Calculated properties

We ran r2SCAN on tetragonal WNi4Pt4 in I4/mmm, no. 139 and found that its EFG Vzz (Ni) is -1.75 ×10²¹ V/m², its absolute value of eQV_zz/h at the nickel nucleus is 6.85 MHz and its highest nuclear quadrupole resonance frequency of nickel is 3.80 MHz.
When orthorhombic Ba2Ge in Pnma, no. 62 is calculated with HSE06 + spin-orbit coupling, the intrinsic b-axis thermopower at 900 K is 5 uV/K.
We ran HSE06 on a Cr-on-Zr substitution (Cr(Zr)) in non-crystalline ZrO2 (mean over sites) (remark: this method missed its lab check; a learned potential made the glass; only 1 of 6 sites gave a value) and found that its vertical charge transition level above the VBM, charge +2 to +1 is 2.80 eV and its +2 → +1 charge transition level below the conduction band bottom, atoms fixed in the relaxed structure of charge state +2 is 2.44 eV.
We ran r²SCAN + spin-orbit coupling on hexagonal Co3Ni in P63/mmc, no. 194 and found that its MCA constant is -0.26 MJ/m³ and its MAE is -0.017 meV per magnetic atom.
When cubic Ir (110) on a eulytite-type Bi4Ge3O12 (110) substrate is calculated with r²SCAN+rVV10 with HSE06 band edges (remark: this method failed a lab check: a barrier's change between two metals on one substrate), the electron Schottky barrier is 2.12 eV.
When orthorhombic Sr5NbN4F2 in Amm2, no. 38 is calculated with r2SCAN, the V/N is 18.9 Å3/atom.
We ran r2SCAN on tetragonal LaMg2Ir2 in I4/mmm, no. 139 and found that its EFG Vzz (Ir) is -6.66 ×10²¹ V/m², its η of the EFG at Ir is 0.00, its absolute value of eQV_zz/h at the iridium nucleus is 131 MHz and its highest nuclear quadrupole resonance frequency of iridium is 65.7 MHz.
When Zr on La's site in La2O2Te in I4/mmm (in the growth that favours it most) is calculated with r²SCAN with HSE06 band edges, the formation energy (EF = Eg/2) is 0.28 eV.
We ran r2SCAN on LaAu2Ga2 in I4/mmm and found that its EFG Vzz (La) is -0.31 ×10²¹ V/m², its absolute value of eQV_zz/h at the lanthanum nucleus is 1.55 MHz, its highest nuclear quadrupole resonance frequency of lanthanum is 0.333 MHz, its EFG Vzz (Au) is -3.93 ×10²¹ V/m² and its η of the EFG at Au is 0.00.
When tetragonal Cu2CrSe4 in I-42m, no. 121 is calculated with GW (G0W0@HSE06), the calculated E_gap with SO coupling is 0.73 eV.
When interstitial Se in Ge3TeSe2 in P3m1 is calculated with HSE06 (remark: further charges may be stable), the (0/2-) transition level above the valence band is 0.59 eV and the (0/2-) transition level below the conduction band is 0.10 eV.
We ran r²SCAN + spin-orbit coupling on tetragonal HfFe4Al8 in I4/mmm, no. 139 and found that its orbital moment per Hf atom (M ∥ c) is -0.024 μB, its orbital moment per Fe atom (M ∥ c) is 0.050 μB, its μ_orb of Hf (spins ∥ a) is -0.034 μB and its μ_orb of Fe (spins ∥ a) is 0.049 μB.